Formula, Symmetry, Method, High-frequency edge of the phonon DOS [cm⁻¹], Highest Γ-point LO phonon wavenumber [cm⁻¹], Average phonon frequency ⟨ω⟩ [cm⁻¹], θD (from mean phonon frequency) [K], Maximum phonon gap width Δω_max [cm⁻¹], Zero-point vibrational energy (ZPVE) [meV/atom]
Pd3P2S8, P-3m1, r2SCAN+rVV10, 749, 749, 262, 502, 220, 48.7